First-principles data

r2SCAN predicts that YZrIrO6 [P2_1/c] has a cell volume per atom of 12.4 Å3/atom.

r2SCAN gives Mn3RuC [P-4m2] a cell volume per atom of 11.9 Å3/atom.

r2SCAN gives LuYCo2C2 [P42/mcm] a cell volume per atom of 14.8 Å3/atom.

r2SCAN gives Ba4Ca2In4NOF25 [Pm] a cell volume per atom of 13.7 Å3/atom.